1. Au2AgRbS2 (C2/m): r2SCAN+rVV10 compression modulus 20 GPa
2. BaPd6Ga4 (P-6m2): DFT (r2SCAN) compression modulus 121 GPa